According to B2GP-PLYP-D3(BJ)//ωB97X-D3(BJ), the gas-phase dissociative electron attachment e⁻ + Si(nBu)F3 → SiF3⁻ + nBu (remark: not checked against measurements) has a thermodynamic energy threshold E_thr at 0 K of 1.84 eV. At the r2SCAN level, the V_Ir–O complex in IrSi (space group Pnma) (O adjacent to 2 Si and 1 Ir, including the cost of creating the Ir vacancy, relative to gas-phase O2 and pure iridium) (remark: not checked against measurements) shows an energy of solution ΔE_sol (ZPE not included) of -0.42 eV and a ZPE-corrected solution energy of -0.38 eV. At the r²SCAN+rVV10 level, the reaction N-SiH2(NEt2)* + NH2 → N-SiH(NEt2)* + NH3 (hydrogen abstraction by a radical; following N-H* + SiH2(NEt2)2 → N-SiH2(NEt2)* + HNEt2; the grafted Si is bonded to one NH of the surface) on (0001) face of β-Si3N4 bearing 6.0 NH2 and 6.0 NH per 100 Å² (simulation cell of area 1.50 nm²) (remark: not checked against measurements) shows a transition-state energy above the adsorbed reactants of 0.02 eV, a saddle-point energy relative to the reactant asymptote of -0.24 eV, an E(TS) − E(adsorbed products) of 0.93 eV and a largest energy rise from any state to any later state along the reaction coordinate, including product desorption of 0.33 eV. According to RPBE//rev-vdW-DF2, CH3CHCH adsorbed on the Ru(10-11) surface (remark: the same calculation in rev-vdW-DF2 missed its lab check) has an E_f (vs. CH4(g), H2(g)) of 2.62 eV. At the ωB97M-V/SMD//B3LYP-D4 level, the first intermediate of Si-N bond cleavage by H2PO4⁻ in the silicon nitride cluster model Si(NH2)2(OH)-NHSiH3 in aqueous solution (3 further explicit waters, etchant at 1 mol/L, associative path; at this point: adduct) shows a Wiberg index of the scissile Si–N bond to the leaving group of 0.75, an IAO charge on the central Si atom of 1.76 e and a leaving N atom charge (IAO) of -1.18 e. At the ωB97X-D3(BJ) level, the gas-phase reaction MoH2Cp2 + Si(OH)(NH2)3 → MoH2(OSi(NH2)3)Cp + CpH (second reactant: a molecular model of a silanol on nitride; surface modeled: silicon nitride) shows a Mo-O bond length in the first product (bond formed by the reaction) of 1.84 Å, a Mo–O Mayer bond order in the first product (new bond) of 0.94, a first product's Hirshfeld charge on molybdenum of 0.49 e, a d(H–C) of the new bond in the second product of 1.11 Å and a Mayer bond order of the new H-C bond in the second product of 0.92. At the TASK level, C on Si's site near the interface of nitrided SiO2 on 4H-SiC(11-20) (in 4H-SiC, 3.7 Å from interface 2, site coordinated by 4 C) (remark: one site in one model; the same calculation in HSE06 missed its lab check) shows a U_eff (q = 0) of 3.16 eV and a U_eff (q = -1) of 0.22 eV. According to rev-vdW-DF2//r²SCAN+rVV10, the etch step (*F)3(*O)2(*OH)HfF → the surface without it + HfF4(g) (HfF4 leaving; once the site has reacted with 4 HF) on bare a-HfO2 (cell area 1.19 nm²) (remark: not checked against measurements; one patch of a glass that a learned potential made) has a reaction energy to the separated products of 3.21 eV. According to r²SCAN with half a core hole, the O atom (of those within 4 Å) whose 1s level changes most at an O vacancy (charge 0) in In-Ga-Zn oxide (amorphous, 3:1:1 metal atomic ratio) (remark: such values missed their lab check; a learned potential made the glass; some sites may ionize in a larger cell; some sites include a lasting rearrangement of the glass) has a centroid of the O K-edge X-ray absorption spectrum between 528 and 548 eV, broadened by 1 eV, aligned to the experimental peak of ZnO and averaged over 16 sites of 538.57 eV, an O K-edge absorption centroid (528–548 eV, 1 eV broadening, calibrated to the measured ZnO peak, minimum over 16 sites) of 538.11 eV, an O K-edge XANES centroid energy (max. of 16 sites, range 528–548 eV, broadening 1 eV, calibrated to the expt. ZnO peak) of 539.07 eV, a site-to-site variation (1σ) in the O K-edge XAS centroid energy across 16 sites of 0.30 eV, a centre of gravity of the oxygen K-edge absorption spectrum over 528–548 eV, with 1 eV broadening and calibration to the measured peak of ZnO, averaged across the 3 sites with 3 In as bonded neighbours of 538.44 eV and a centroid of the O K-edge X-ray absorption spectrum from 528 to 548 eV, broadened by 1 eV, aligned to the experimental peak of ZnO and averaged over the 3 O sites coordinated by 3 In and 1 Ga of 538.25 eV. According to binary-encounter-Bethe (BEB) theory on Hartree-Fock orbitals with an ωB97M-V threshold, gaseous AgO (name: silver monoxide) (remark: not checked against measurements; Hartree-Fock's electronic state may differ from DFT's) has a total electron impact ionisation cross-section at 10 eV of 0.0631 Å², a total electron impact ionisation cross-section at 12 eV of 0.323 Å², a total electron impact ionisation cross-section at 15 eV of 0.848 Å², a total electron impact ionisation cross-section at 20 eV of 2.21 Å², a total electron impact ionisation cross-section at 30 eV of 4.13 Å² and a total electron impact ionisation cross-section at 50 eV of 5.88 Å². According to PBEsol, Li at the Ti position in TiN (remark: not checked against measurements) has a triply degenerate eigenvalue of the elastic dipole tensor (> 0 for dilatation of the crystal) of -3.7 eV. According to ωB97M-V//ωB97X-D3(BJ), the gas-phase dissociation CuEt⁻ → Cu + C2H5⁻ (remark: not checked against measurements) has a 0 K dissociation energy of 2.74 eV. At the LAK + Boltzmann transport with a constant mean free path level, full-Heusler LiRhGa2 (at the r2SCAN equilibrium geometry) (remark: the same calculation in r2SCAN missed its lab check) shows a normal Hall coefficient at 295 K (low field, negative for n-type conduction) of 0.643 ×10⁻¹⁰ m³/C. According to LAK on r²SCAN geometries, an In atom (bonded to 5 O at 2.05 to 2.26 Å) in non-crystalline In-Ga oxide of metal composition In:Ga = 1:2 (quenched sample no. 1, free of defects) (remark: such values missed their lab check, which had only other elements; a learned potential made the glass) has a quadrupole coupling constant C_Q of ¹¹⁵In of 271 MHz. According to HSE06 on r²SCAN geometries, a Zn atom (bonded to 4 O at 1.86 to 2.12 Å) in In-Ga-Zn oxide (amorphous, 1:1:4 metal atomic ratio) (quenched sample no. 2, free of defects) (remark: such values missed their lab check; a learned potential made the glass) has a zinc-67 quadrupolar coupling C_Q of 35.0 MHz. At the rev-vdW-DF2 level, SiCl2N(CH3)2(a) → N(CH3)2(a) + SiCl2(a) at the Si-terminated NbSi2(10-12) surface shows a N-Si bond length in the transition state (breaking bond) of 3.04 Å, a ν_imag of the transition state (magnitude, slab frozen) of 45 cm^-1, a net Bader charge of the adsorbate at the transition state of -0.90 e and a ΔZPE‡ (forward) of -0.06 eV.